Simulation summary

orthorhombic CuSe2, neutral V_Cu center, 24-atom supercell, Se-rich conditions by PBEsol => formation energy 0.39 eV
cubic ZnRh2O4 (Fd-3m, No. 227), neutral V_Rh center, 56-atom host supercell, chemical potentials taken from the elemental phases by SevenNet-l3i5 (machine-learned potential) => formation energy 0.88 eV
orthorhombic NiCuAl (Imm2, No. 44), neutral Al_Cu center, 27-atom host supercell, chemical potentials taken from the elemental phases by AM05 (remark: doubtful: it includes the strain energy of another functional's geometry) => formation energy -0.56 eV
tetragonal ZnTe (I-4m2, No. 119), neutral Te_i center, biaxially strained by +1.2% in the (001) plane, supercell of 32 atoms, tellurium-rich by PBE => formation energy 2.29 eV
PtS2, neutral V_Pt center in a sheet, biaxial ε∥ = +2%, cell size 36 atoms, S-rich chemical potentials by PBEsol => formation energy 2.91 eV
moncheite (PtTe2), neutral O_i center, 27-atom supercell, Te-rich conditions by r2SCAN+D3(BJ) => formation energy -0.08 eV
trigonal PbSi5C6 (P3m1, No. 156), neutral Si_C center (site 2 of 6), 36-atom host supercell, chemical potentials taken from the elemental phases by PBE (remark: doubtful: it includes the strain energy of another functional's geometry) => formation energy 3.06 eV
lautite (CuAsS) (Pnma, No. 62), neutral Cu_As center, 24-atom host supercell, chemical potentials taken from the elemental phases by r2SCAN => formation energy 0.75 eV